## 2H-AlN, substitutional Hf impurity at the Al site, charge 0, spin 1/2, about Cs symmetry, nucleus: N with 3 Al at 1.87 to 1.90 Å and 1 Hf at 2.12 Å, 2.12 Å from the atom with the most spin
r²SCAN on HSE06 geometries results
quadrupolar coupling constant CQ for nitrogen-14: -0.80 MHz
net spin within the atom's Voronoi cell: 0.036 electrons